PET-OMAD-S (machine-learned potential) gives trigonal GaB3N3As [P3m1, #156] an enthalpy of formation of -0.26 eV per atom. HSEsol predicts that tetragonal HfZrIn [P4/nmm, #129] has a volume of 22.6 Å³ per atom. DFT (LDA) gives rhombohedral MgHg3ZnTe5 [R3m, #160] an enthalpy of formation of -0.32 eV per atom. DFT (LDA) gives V4W [R-3m] a DOS near EF (about ±0.2 eV) of 1.341 states/eV per atom. MS1 gives orthorhombic MnCo2Al3 [Cmmm, #65] (remark: not the ground state) a DOS near EF (about ±0.4 eV) of 0.460 states/eV per atom and a highest spin moment of any atom of 2.930 μB. hybrid DFT (HSE06) gives tetragonal MoRu2Al [P4/mmm, #123] a DOS near EF (about ±0.2 eV) of 0.407 states/eV per atom and a mean Fermi speed of 6.945 10⁵ m/s. DFT (PBEsol) predicts that tetragonal AlB3N4 [P-4m2, #115] (+3.6% biaxial strain in the (001) plane, other dimensions held) has an energy relative to the unstrained structure of 39.68 meV/atom and a mean in-plane stress σ∥ (positive = tensile) of 23.91 GPa. DD-PBE0 predicts that anatase TiO2 has a theoretical Eg of 3.58 eV. In experiments on TiO2 (I41/amd), the band gap is 3.2 eV (anatase, bulk). DFT (r2SCAN) gives monoclinic Ba3SrZn4In4 [Pm, #6] an avg. distance from Ba to its 16 NNs of 3.746 Å and an avg. distance from Sr to its 16 NNs of 3.696 Å. vdW-DF3-opt1 gives Au4AgIn [C2/m] a DOS near EF (about ±0.2 eV) of 0.314 states/eV per atom. PET-OMat-S (machine-learned potential) predicts that cubic Sr2AlAsO6 [Fm-3m, #225] (+1% uniaxial strain along [111]) has an energy relative to the unstrained structure of 1.160 meV/atom and a tension-positive uniaxial stress of 3.329 GPa. DFT (PBEsol) gives trigonal Cs2ScLuS4 [P-3m1, #164] a lowest ω_opt(Γ) (< 0 if imaginary) of 43.94 cm-1, a relative permittivity εr (electronic contribution, averaged over directions) of 5.793, a polarization-averaged long-wavelength refractive index of 2.407 and a birefringence Δn (ne − no) of -0.182.